Computed values

In5Ga3Se4S4 (space group #156), neutral Ga vacancy (site 2 of 3), calculated in a cell of 48 atoms; rVV10 (remark: doubtful: the moment doesn't fit the electron count, so bands are partly filled on this k-mesh); total spin magnetic moment of the cell 0.625 μ_B; max. atomic spin moment ms 0.053 μ_B
Hf2Au3 (space group P4/nmm); PBEsol; bulk modulus B 169 GPa
MnGeCl4 (space group #12), neutral antisite Cl on the Ge sublattice, 36-atom supercell, referenced to the pure elements; r²SCAN+rVV10; formation energy E_f 3.7 eV
Li2CaBr4 (space group #12); HSE06; calculated widest band gap in the vicinity of the Fermi level 5.913 eV; calculated occupied-unoccupied gap 5.913 eV
InGaAl4Se6 (space group #8); MN12-SX; calculated bandgap 2.5 eV
NaLi5O6 (space group #155); r2SCAN; average volume per atom 9 Å³/atom
Ti6CrMn3Ir2 (space group #38); PET-OMat-S (machine-learned potential); Voigt–Reuss–Hill shear modulus 77.45 GPa; Hill Young's modulus EH 203.1 GPa; maximum zone-centre vibrational frequency of the computational cell 336.1 cm^-1; mixing energy relative to Ti6CrMn5 and Ti6CrIr5 in the Cmmm structure -87.72 meV atom⁻¹; Poisson's ratio νH in the Hill approximation 0.311; longitudinal sound velocity vl (polycrystalline) 5.668 km/s
TaVW4Mo2 (space group #115), Nb incorporated on the Ta sublattice, substituted fraction x = 1/4; PBEsol; energy of substitution 0.1 eV
TiV2Se6, Bi incorporated on the vanadium sublattice in a sheet, substituted fraction x = 1/6; r2SCAN; density of states within about 0.4 eV of the Fermi energy 0.382 states/eV per atom; spin polarisation of the electronic states near the Fermi level 37.14 %; total spin magnetic moment of the cell 6.187 μ_B; max. atomic spin moment ms 1.489 μ_B
TeSe5 (space group #5); PBEsol; average volume per atom 25 Å³/atom
YAgS2 (space group #62), neutral Y vacancy, calculated in a cell of 32 atoms; HSE06; calculated widest band gap in the vicinity of the Fermi level 2.264 eV; calculated occupied-unoccupied gap 0.000 eV
Mg4IrPtAl2 (space group #187), Zn incorporated on the Pt sublattice, substituted fraction x = 1/4; r²SCAN+SOC (remark: doubtful); density of states within about 0.4 eV of the Fermi energy 0.331 states/eV per atom